With Boltzmann equation in r²SCAN, we obtain for BaUO4 [Pbcm] a wave-like tunneling fraction of the lattice thermal conductivity at 300 K calculated with r2SCAN of 12.35 %, a ratio of largest to smallest principal lattice thermal conductivity at 300 K from the phonon Boltzmann equation at the r²SCAN level of 1.59, a 300 K lattice thermal conductivity (LTC) in the lowest-κ direction from r2SCAN Boltzmann transport calculations of 2.00 W/m-K, a mean fractional phonon linewidth ⟨Γ/ω⟩ at T = 300 K from r²SCAN of 2.6 % and a Tr(κL)/3 at 300 K from DFT (r2SCAN) and the Boltzmann transport equation of 2.78 W/m-K.

With Boltzmann equation in r²SCAN, we obtain for CdBeSe2 [Pna21] a wave-like tunneling fraction of the lattice thermal conductivity at 300 K calculated with r2SCAN of 1.82 %, a ratio of largest to smallest principal lattice thermal conductivity at 300 K from the phonon Boltzmann equation at the r²SCAN level of 1.16, a 300 K lattice thermal conductivity (LTC) in the lowest-κ direction from r2SCAN Boltzmann transport calculations of 6.07 W/m-K, a mean fractional phonon linewidth ⟨Γ/ω⟩ at T = 300 K from r²SCAN of 1.0 % and a Tr(κL)/3 at 300 K from DFT (r2SCAN) and the Boltzmann transport equation of 6.61 W/m-K.

Calculations on Ca2CuCoN2 [Pmmm] with Boltzmann equation in r²SCAN yield a wave-like tunneling fraction of the lattice thermal conductivity at 300 K calculated with r2SCAN of 1.55 % and a mean fractional phonon linewidth ⟨Γ/ω⟩ at T = 300 K from r²SCAN of 1.1 %.

Calculations on Ga₅As₃Te₃ [Pmm2, No. 25] with Boltzmann equation in r²SCAN yield a wave-like tunneling fraction of the lattice thermal conductivity at 300 K calculated with r2SCAN of 0.96 % and a mean fractional phonon linewidth ⟨Γ/ω⟩ at T = 300 K from r²SCAN of 0.7 %.

With Boltzmann equation in r²SCAN, we obtain for BaTe₂O₆ [Cmcm, No. 63] a wave-like tunneling fraction of the lattice thermal conductivity at 300 K calculated with r2SCAN of 19 %, a ratio of largest to smallest principal lattice thermal conductivity at 300 K from the phonon Boltzmann equation at the r²SCAN level of 3.63, a 300 K lattice thermal conductivity (LTC) in the lowest-κ direction from r2SCAN Boltzmann transport calculations of 0.71 W/m-K, a mean fractional phonon linewidth ⟨Γ/ω⟩ at T = 300 K from r²SCAN of 3.6 % and a Tr(κL)/3 at 300 K from DFT (r2SCAN) and the Boltzmann transport equation of 1.81 W/m-K.

With Boltzmann equation in r²SCAN, we obtain for stannite Ag₂ZnSiS₄ a wave-like tunneling fraction of the lattice thermal conductivity at 300 K calculated with r2SCAN of 16.87 %, a ratio of largest to smallest principal lattice thermal conductivity at 300 K from the phonon Boltzmann equation at the r²SCAN level of 1.51, a 300 K lattice thermal conductivity (LTC) in the lowest-κ direction from r2SCAN Boltzmann transport calculations of 0.73 W/m-K, a mean fractional phonon linewidth ⟨Γ/ω⟩ at T = 300 K from r²SCAN of 5.2 % and a Tr(κL)/3 at 300 K from DFT (r2SCAN) and the Boltzmann transport equation of 0.97 W/m-K.

Calculations on Hg₂BeTe₃ [Cmc2₁, No. 36] with Boltzmann equation in r²SCAN yield a wave-like tunneling fraction of the lattice thermal conductivity at 300 K calculated with r2SCAN of 11.02 %, a ratio of largest to smallest principal lattice thermal conductivity at 300 K from the phonon Boltzmann equation at the r²SCAN level of 1.30, a 300 K lattice thermal conductivity (LTC) in the lowest-κ direction from r2SCAN Boltzmann transport calculations of 0.64 W/m-K, a mean fractional phonon linewidth ⟨Γ/ω⟩ at T = 300 K from r²SCAN of 4.7 % and a Tr(κL)/3 at 300 K from DFT (r2SCAN) and the Boltzmann transport equation of 0.73 W/m-K.

With Boltzmann equation in r²SCAN, we obtain for ordered CuGaTe₁.₅Se₀.₅ [C2, No. 5] a wave-like tunneling fraction of the lattice thermal conductivity at 300 K calculated with r2SCAN of 0.92 %, a ratio of largest to smallest principal lattice thermal conductivity at 300 K from the phonon Boltzmann equation at the r²SCAN level of 1.08, a 300 K lattice thermal conductivity (LTC) in the lowest-κ direction from r2SCAN Boltzmann transport calculations of 8.73 W/m-K, a mean fractional phonon linewidth ⟨Γ/ω⟩ at T = 300 K from r²SCAN of 1.3 % and a Tr(κL)/3 at 300 K from DFT (r2SCAN) and the Boltzmann transport equation of 8.98 W/m-K.

With Boltzmann equation in r²SCAN, we obtain for ordered CuTe₀.₂₅S₀.₇₅ [Pmn2₁, No. 31] a wave-like tunneling fraction of the lattice thermal conductivity at 300 K calculated with r2SCAN of 3.30 % and a mean fractional phonon linewidth ⟨Γ/ω⟩ at T = 300 K from r²SCAN of 1.9 %.

With Boltzmann equation in r²SCAN, we obtain for CuHg₂InSe₄ [Cm, No. 8] a wave-like tunneling fraction of the lattice thermal conductivity at 300 K calculated with r2SCAN of 13.76 % and a mean fractional phonon linewidth ⟨Γ/ω⟩ at T = 300 K from r²SCAN of 6.3 %.

Calculations on Cu₂ZnGeTeS₃ [Cm, No. 8] with Boltzmann equation in r²SCAN yield a wave-like tunneling fraction of the lattice thermal conductivity at 300 K calculated with r2SCAN of 1.74 %, a ratio of largest to smallest principal lattice thermal conductivity at 300 K from the phonon Boltzmann equation at the r²SCAN level of 1.24, a 300 K lattice thermal conductivity (LTC) in the lowest-κ direction from r2SCAN Boltzmann transport calculations of 6.05 W/m-K, a mean fractional phonon linewidth ⟨Γ/ω⟩ at T = 300 K from r²SCAN of 2.7 % and a Tr(κL)/3 at 300 K from DFT (r2SCAN) and the Boltzmann transport equation of 6.69 W/m-K.

Calculations on Ca₂AlNbO₆ [P2₁/c, No. 14] with Boltzmann equation in r²SCAN yield a wave-like tunneling fraction of the lattice thermal conductivity at 300 K calculated with r2SCAN of 10.7 %, a ratio of largest to smallest principal lattice thermal conductivity at 300 K from the phonon Boltzmann equation at the r²SCAN level of 1.12, a 300 K lattice thermal conductivity (LTC) in the lowest-κ direction from r2SCAN Boltzmann transport calculations of 6.33 W/m-K, a mean fractional phonon linewidth ⟨Γ/ω⟩ at T = 300 K from r²SCAN of 1.9 % and a Tr(κL)/3 at 300 K from DFT (r2SCAN) and the Boltzmann transport equation of 6.64 W/m-K.

Calculations on CaBeO₂ [P3₁21, No. 152] with Boltzmann equation in r²SCAN yield a wave-like tunneling fraction of the lattice thermal conductivity at 300 K calculated with r2SCAN of 5.10 %, a ratio of largest to smallest principal lattice thermal conductivity at 300 K from the phonon Boltzmann equation at the r²SCAN level of 1.21, a 300 K lattice thermal conductivity (LTC) in the lowest-κ direction from r2SCAN Boltzmann transport calculations of 8.72 W/m-K, a mean fractional phonon linewidth ⟨Γ/ω⟩ at T = 300 K from r²SCAN of 1.7 % and a Tr(κL)/3 at 300 K from DFT (r2SCAN) and the Boltzmann transport equation of 9.32 W/m-K.

With Boltzmann equation in r²SCAN, we obtain for Sc₂OSe₂ [C2/m, No. 12] a wave-like tunneling fraction of the lattice thermal conductivity at 300 K calculated with r2SCAN of 3.17 %, a ratio of largest to smallest principal lattice thermal conductivity at 300 K from the phonon Boltzmann equation at the r²SCAN level of 2.53, a 300 K lattice thermal conductivity (LTC) in the lowest-κ direction from r2SCAN Boltzmann transport calculations of 4.25 W/m-K, a mean fractional phonon linewidth ⟨Γ/ω⟩ at T = 300 K from r²SCAN of 1.5 % and a Tr(κL)/3 at 300 K from DFT (r2SCAN) and the Boltzmann transport equation of 7.13 W/m-K.

Calculations on ordered CaGe₀.₅Si₀.₅N₂ [Pc, No. 7] with Boltzmann equation in r²SCAN yield a wave-like tunneling fraction of the lattice thermal conductivity at 300 K calculated with r2SCAN of 2.17 %, a ratio of largest to smallest principal lattice thermal conductivity at 300 K from the phonon Boltzmann equation at the r²SCAN level of 1.57, a 300 K lattice thermal conductivity (LTC) in the lowest-κ direction from r2SCAN Boltzmann transport calculations of 10.55 W/m-K, a mean fractional phonon linewidth ⟨Γ/ω⟩ at T = 300 K from r²SCAN of 1.1 % and a Tr(κL)/3 at 300 K from DFT (r2SCAN) and the Boltzmann transport equation of 13.10 W/m-K.

With Boltzmann equation in r²SCAN, we obtain for ZnAl₁₀O₁₆ [R3m, No. 160] a wave-like tunneling fraction of the lattice thermal conductivity at 300 K calculated with r2SCAN of 6.38 %, a ratio of largest to smallest principal lattice thermal conductivity at 300 K from the phonon Boltzmann equation at the r²SCAN level of 1.00, a 300 K lattice thermal conductivity (LTC) in the lowest-κ direction from r2SCAN Boltzmann transport calculations of 21.97 W/m-K, a mean fractional phonon linewidth ⟨Γ/ω⟩ at T = 300 K from r²SCAN of 0.8 % and a Tr(κL)/3 at 300 K from DFT (r2SCAN) and the Boltzmann transport equation of 22.00 W/m-K.